{"formula": "bare NiSi(010), in the setting Pnma, whose b is the shortest axis", "case": "surface Ni atom (bonded to 5 Si, and to Sn of the adsorbate; level with the adsorbate-free surface's top heavy atom) beside intact adsorbed Sn(NMe2)4, coverage 0.44 per nm²", "xc": "r2SCAN ΔSCF on r2SCAN+rVV10 geometries", "remark": "its lab check passed, but had no case like this; the thin slab distorts; the surface is metastable, as it has a lower form; at best metastable, as a reacted form is lower", "nickel 2p3/2 core-electron binding energy shift (ΔCEBE) from the same level in the substrate [eV]": -0.85, "Ni 2p3/2 initial-state shift vs. the substrate line [eV]": -0.77, "final-state component of the Ni 2p3/2 CLS (referenced to the substrate line) [eV]": -0.08}